Simulation summary

crystal, space group, system, method, remark, result
Hf2TiVO8, "C2/m, no. 12", -0.8% equibiaxial strain in (001), PBE, -, largest spin moment on one atom 0.947 μB
LiGaAsCl, "I212121, no. 24", external pressure of 3 GPa, PBE, doubtful, static dielectric constant 13.0